Simulation summary

crystal & symmetry & system & method & theoretical energy band gap [eV] \\
\hline
Si2Br & R-3m & on the lattice of Si2Cl & hybrid DFT (HSE06) & 1.6 \\
PtNi2 & Cmcm & - & HSE03 & 0.0 \\
YNi3Zn2 & Cmmm & - & hybrid DFT (HSE06) & 0.0 \\
RbIBr$_2$ & No. 166 & - & SCAN & 2.0 \\